DFT results

r²SCAN predicts that TiPdPt (space group Pnma) has an unscreened Drude plasma energy of 2.63 eV, a lowest of the three principal unscreened plasma energies of 2.13 eV, a first (lowest) plasmon energy of 11.21 eV, a solar absorptance of an opaque sample of 43 %, a T_vis of a 10 nm film of 18 % and a spectral width of the indefinite-permittivity range of 0.00 eV.
r²SCAN predicts that La2RuAu (space group Amm2, no. 38) has a volume per atom of 25.7 Å³/atom.
r2SCAN+U predicts that KNp2Cl8 (space group P-1, no. 2) has a magnetization of 0.28 T and a spin polarization of the density of states at the Fermi level of 100 %.
r²SCAN gives ErMgAg (space group P-62m, no. 189) a Fermi-level density of states of 0.76 per eV per atom.
r²SCAN gives Sr3Pd7Zn2 (space group R-3m) a mean Bader atomic volume of strontium of 18.3 Å3, a mean Bader atomic volume of palladium of 21.3 Å3 and a mean Bader atomic volume of zinc of 13.6 Å3.
r²SCAN predicts that V4NiRh4 (space group I4/mmm, no. 139) has an average QTAIM charge of V of 0.86 e, an average QTAIM charge of Ni of -0.19 e and an average QTAIM charge of Rh of -0.81 e.
r²SCAN gives stannite copper cobalt tin selenide a Cu–Se nearest-neighbor distance of 2.40 Å, a Co–Se nearest-neighbor distance of 2.41 Å and a Sn–Se nearest-neighbor distance of 2.59 Å.
r²SCAN gives La8RhPd5 (space group I-4, no. 82) a formation energy per atom of -0.72 eV atom⁻¹.
r2SCAN+U+rVV10 predicts that TlMn2InBr8 (space group C2/m, no. 12) has a 6s orbital population per Tl atom (occupied states) of 2.0, an occupied Tl 6s band centre relative to the VBM of -3.35 eV, a 6p orbital population per Tl atom (occupied states) of 0.7, a 3d orbital population per Mn atom (occupied states) of 5.2, an occupied Mn 3d band centre relative to the VBM of -3.20 eV and a 5s orbital population per In atom (occupied states) of 0.9.
r2SCAN+rVV10 gives KPb2Cl6 (space group P42/mnm, no. 136) a Pb–Cl nearest-neighbor distance of 2.76 Å and a K–Cl nearest-neighbor distance of 3.02 Å.
r²SCAN gives stannite Cu2HgGeS4 a m_h* (ab plane) of 0.84 mₑ and an effective mass of holes in the c direction of 0.86 mₑ.
r²SCAN predicts that Sc4As3Te (space group P63/mmc, no. 194) has a modulus of rigidity (G) of 57.2 GPa, a modulus of elasticity in tension of 140 GPa, a Poisson coefficient of 0.23, a D_calc of 5.10 g/cm3, a bulk modulus (K) of 85.4 GPa and a universal elastic anisotropy (A_U) of 0.14.
r²SCAN predicts that MgFe2Rh4Al (space group P4/mmm, no. 123) has a magnetization of 0.97 T and a spin polarization of the density of states at the Fermi level of 71 %.
r2SCAN shifted to the HSE06 gap predicts that KBiTeO6 (space group P312, no. 149) has a long-wavelength refractive index of 1.85, an electronic dielectric constant of 3.43, a refractive index n (λ = 589 nm) of 1.91, a birefringence in the long-wavelength limit of 0.119, an optical anisotropy Δn (589 nm) of 0.138 and an Abbe no. of 18.
r²SCAN predicts that Ni7Zn2Ga3 (space group Fmmm, no. 69) has an imaginary dielectric function ε_2 (interband only) at 3 eV of 8.4 and an imaginary dielectric function ε_2 (interband only) at 5 eV of 10.
r2SCAN+rVV10 predicts that BaGd2Te4 (space group Pnma, no. 62) has a bulk modulus B_0 of 43 GPa.